First-principles data

* W3GeSi5 (Cm, no. 8): revTPSS DOS within ~0.2 eV of EF 0.094 states/eV per atom
* CaPd2P2 (I4/mmm): r2SCAN DOS within ~0.2 eV of EF 0.354 states/eV per atom
* Sc2V2PtCu (P4/mmm, no. 123): PBEsol DOS within ~0.2 eV of EF 0.935 states/eV per atom
* Cu2AsBr (R3m): PBE+D3 DOS within ~0.2 eV of EF 0.385 states/eV per atom, average Fermi velocity 4.660 10⁵ m/s, Hill shear modulus 8.92 GPa, Young's modulus (Voigt–Reuss–Hill average) 25.36 GPa, elastic stiffness c11 53.97 GPa, elastic stiffness c12 40.97 GPa
* LiAuB2C2 (P-3m1): r²SCAN+rVV10 DOS within ~0.2 eV of EF 0.253 states/eV per atom
* Ni2ZnC (Fm-3m): revPBE DOS within ~0.2 eV of EF 0.871 states/eV per atom, average Fermi velocity 2.801 10⁵ m/s
* In2PSb (P3m1, no. 156): PBEsol+D3(BJ) DOS within ~0.2 eV of EF 0.049 states/eV per atom
* cubic LaFeO3, at 5 gigapascals: r2SCAN DOS within ~0.2 eV of EF 0.317 states/eV per atom, spin polarization P close to the Fermi level -40.49 %
* HfZrAs3Se (P4mm, no. 99), (110) plane strained biaxially by +3%: PBE DOS within ~0.2 eV of EF 0.201 states/eV per atom, ΔE vs. the undeformed cell 24.84 meV per atom, avg. in-plane stress (+ = tension) 6.283 GPa
* MoHfP2 (P-3m1), +3.6% uniaxial strain along [11-20], other dimensions held: optB88-vdW DOS within ~0.2 eV of EF 0.480 states/eV per atom, ΔE vs. the undeformed cell 14.99 meV per atom, σ_uniaxial (tensile > 0) 7.776 GPa
* PtPdSi2 (P21/m), -3% biaxial strain in the (010) plane: PBEsol DOS within ~0.2 eV of EF 0.208 states/eV per atom, ΔE vs. the undeformed cell 19.27 meV per atom, avg. in-plane stress (+ = tension) -7.438 GPa
* WMo (P21/m, no. 11): BLYP DOS within ~0.2 eV of EF 0.571 states/eV per atom, average Fermi velocity 6.971 10⁵ m/s
* L12 Ni3Si, under biaxial strain of +2% in the (001) plane, other dimensions fixed: WC (remark: doubtful) DOS within ~0.2 eV of EF 0.473 states/eV per atom
* cubic perovskite BaIrO3: r2SCAN DOS within ~0.2 eV of EF 0.806 states/eV per atom
* RhCoAl2 (P4/mmm, no. 123), +1.5% [100] uniaxial strain: PBEsol DOS within ~0.2 eV of EF 0.395 states/eV per atom, average Fermi velocity 3.671 10⁵ m/s
* L12 Fe3Ni, (111) plane strained biaxially by -3.6%: PBE DOS within ~0.2 eV of EF 1.444 states/eV per atom, spin polarization P close to the Fermi level 29.99 %, largest atomic spin magnetic moment 1.578 μ_B
* InAuO (P4/mmm): LDA DOS within ~0.2 eV of EF 0.357 states/eV per atom, average Fermi velocity 6.225 10⁵ m/s
* MoReS4, two-dimensional crystal, -0.8% equibiaxial in-plane strain: PBE (remark: doubtful: the average over energy may be far from the value at the Fermi level itself, and can even change the other way) DOS within ~0.2 eV of EF 0.517 states/eV per atom
* HfSnS3Se (Cm, no. 8), under biaxial strain of +2% in the (001) plane, other dimensions fixed: PBE+D3(BJ) (remark: doubtful) DOS within ~0.2 eV of EF 0.094 states/eV per atom
* NbGe3 (Pm-3n): PBE+SOC DOS within ~0.2 eV of EF 1.104 states/eV per atom
* BiRuO3 (R3c, no. 161), (0001) plane strained biaxially by -1.6%: PBE DOS within ~0.2 eV of EF 0.747 states/eV per atom, ΔE vs. the undeformed cell 5.947 meV per atom, avg. in-plane stress (+ = tension) -4.234 GPa
* CoSe (P63/mmc, no. 194): LDA DOS within ~0.2 eV of EF 0.924 states/eV per atom
* LaIr5 (P6/mmm, no. 191), in the unit cell of LaNi5: PBEsol DOS within ~0.2 eV of EF 0.989 states/eV per atom
* Ga3N2As (P3m1, no. 156): r2SCAN DOS within ~0.2 eV of EF 0.086 states/eV per atom
* Ta2V2CN3 (P3m1), on the lattice of Ta2Nb2CN3: SCAN DOS within ~0.2 eV of EF 0.422 states/eV per atom
* B2 ScRu, (111) plane strained biaxially by +2%: LDA DOS within ~0.2 eV of EF 0.920 states/eV per atom, average Fermi velocity 5.123 10⁵ m/s, ΔE vs. the undeformed cell 9.057 meV per atom, avg. in-plane stress (+ = tension) 4.368 GPa
* Ti3AuC (Pm-3m, no. 221): PBEsol DOS within ~0.2 eV of EF 0.489 states/eV per atom, Hill shear modulus 119.8 GPa, Young's modulus (Voigt–Reuss–Hill average) 296.2 GPa, elastic stiffness c11 397.2 GPa, elastic stiffness c12 82.18 GPa, elastic stiffness c44 99.61 GPa
* AlSn (P-6m2, no. 187), -3% [0001] uniaxial strain: WC DOS within ~0.2 eV of EF 0.386 states/eV per atom
* NbWS4 (P-6m2), +0.5% biaxial strain in the (0001) plane: PBE+D3(BJ) DOS within ~0.2 eV of EF 0.428 states/eV per atom, ΔE vs. the undeformed cell 0.744 meV per atom, avg. in-plane stress (+ = tension) 1.335 GPa
* AuZn (R-3m): PBEsol DOS within ~0.2 eV of EF 0.304 states/eV per atom, average Fermi velocity 10.86 10⁵ m/s
* CSi3 (R3m, no. 160): PBEsol DOS within ~0.2 eV of EF 0.215 states/eV per atom
* ScIrSi3 (I4mm, no. 107): PBEsol DOS within ~0.2 eV of EF 0.314 states/eV per atom